Task: estimate the r²SCAN+rVV10 result for LaAu₂ (Imma) (non-spin-polarized).
Answer: cell volume per atom 23.5 Å³/atom

Task: estimate the r²SCAN+rVV10 result for CsOs₂P₂ (I4/mmm).
Answer: calculated energy band gap 0.00 eV

Q: What does DFT-r2SCAN give for LiScRuGe (F-43m)?
A: The heat of formation is -0.47 eV atom⁻¹.

Task: estimate the r²SCAN+rVV10 result for Ba₂Bi₂O₅ (Pmn2₁).
Answer: heat of formation -2.09 eV atom⁻¹